Simulation summary

Crystal	Space group	Functional	Result
Si2Se	Cmcm	r2SCAN+rVV10	nearest-neighbour spacing d(Si–Si) 2.31 Å; d_NN(Si–Se) 2.32 Å
Ga2ZrI6	R-3	r2SCAN+rVV10	d_NN(Zr–I) 2.87 Å; d_NN(Ga–I) 3.15 Å
TaMoC	P4/nmm	r²SCAN	d_NN(Mo–C) 2.12 Å; d_NN(Ta–C) 2.16 Å
YOI	P4/nmm	r2SCAN+rVV10	d_NN(Y–O) 2.24 Å; d_NN(Y–I) 3.36 Å